r²SCAN+rVV10 run on Bi3P (R3m) finished: formation energy = 0.10 eV per atom
r²SCAN+rVV10 with HSE06 band edges run on InGaAlSb3 (Imm2), V_Al defect, under the most favorable growth conditions for the defect finished: defect formation energy at the valence band maximum (q = -1) = 2.37 eV, defect formation energy at the valence band maximum (q = -2) = 2.68 eV, defect formation energy at the valence band maximum (q = -3) = 3.25 eV
DFT-r2SCAN run on PrCo2In (Pmma), (101) surface, ending in Pr over Co finished: workfunction = 2.80 eV
DFT-r2SCAN run on In (I4/mmm), dilute Sc solute (remark: it replaces In) finished: solution energy relative to the elemental solute = -1.02 eV, solution energy referenced to the solute chemical potential at saturation = 0.61 eV, relaxation volume ΔV_rel = -12.4 Å³ per solute atom
r²SCAN+rVV10 with HSE06 band edges run on Zn(N3)2 (P2_1/c), P_N defect, 4e (0.41, 0.57, 0.82) finished: unpaired electron number in the q = +1 state = 1, unpaired electron number in the q = 0 state = 0.00, unpaired electron number in the q = -1 state = 1, unpaired electron number in the q = -2 state = 0.00
DFT-r2SCAN run on Sr3In4Pb (Cmcm), (010) surface, ending in 2 Sr over 2 In finished: perpendicular relaxation of the outermost strontium atoms away from the slab's central plane = 0.00 Å
r²SCAN+rVV10 run on Mn3Cr2Te8 (P-3m1), (0001) surface, ending in half a plane of Cr over 3 Te finished: Cr magnetic moment (topmost sites, within atomic spheres) = 3.75 μ_B, Mn magnetic moment (topmost sites, within atomic spheres) = 3.89 μ_B
DFT-HSE06 run on (Ga0.875Al0.125)2Se3 (Cc), random-alloy phase finished: computed band gap Eg = 2.19 eV
DFT-r2SCAN run on ilmenite LiNbO3 finished: distance between the nearest niobium and oxygen atoms = 1.88 Å, distance between the nearest lithium and oxygen atoms = 2.14 Å
r²SCAN with HSE06 band edges run on ordered Hf0.5Ti0.5O2 (P2/c), Al_Ti defect finished: emission FWHM at 300 K for electron capture in charge state 0 = 0.64 eV
DFT-r2SCAN run on TiTaGe2Sb2 (P4mm), (100) surface plane, terminated by a half-occupied layer of TiGeSb, with TaGeSb beneath finished: surface energy = 1.46 J/m2
r²SCAN+rVV10 with HSE06 band edges run on MgCd7Te8 (F-43m), Cd on Te's site, site 16e at 0.62 0.62 0.62 finished: unpaired electron number in the q = +2 state = 0.00, unpaired electron number in the q = +1 state = 1, unpaired electron number in the q = 0 state = 0.00, unpaired electron number in the q = -1 state = 1